DFT results

According to PBEsol, a dilute La impurity in Ti8N5 (P-4m2) has a dissolution energy of lanthanum of 2.91 eV, a lanthanum solution energy E_sol at saturation of 2.91 eV and a La solute misfit volume ΔV of 12.3 Å3.
At the r²SCAN level, a dilute La impurity in HfGe (Pnma) shows a dissolution energy of lanthanum of -0.35 eV, a lanthanum solution energy E_sol at saturation of 1.97 eV and a La solute misfit volume ΔV of 16.6 Å3.
According to r²SCAN, a dilute La impurity in GaZr4N3 (P6_3/mmc) has a dissolution energy of lanthanum of 0.38 eV, a lanthanum solution energy E_sol at saturation of 1.44 eV and a La solute misfit volume ΔV of 9.4 Å3.
According to r²SCAN, a dilute La impurity in Nb3C (Pmmn) has a dissolution energy of lanthanum of 2.34 eV, a lanthanum solution energy E_sol at saturation of 2.34 eV and a La solute misfit volume ΔV of 9.8 Å3.
At the r²SCAN level, a dilute La solute in Co3Pd (P63/mmc) shows a dissolution energy of lanthanum of 2.02 eV, a lanthanum solution energy E_sol at saturation of 5.39 eV and a La solute misfit volume ΔV of 19.0 Å3.